Simulation summary

formula & symmetry & functional & remark & harmonic average of the effective mass of holes over crystal directions [m_e] \\
\hline
Bi$_2$SeSr$_4$ & I4/mmm & TM & doubtful: the gap is so narrow that the bands may be inverted & 0.125 \\
Mg$_2$N$_3$P & Cmc2$_1$ & SCAN & - & 1.164 \\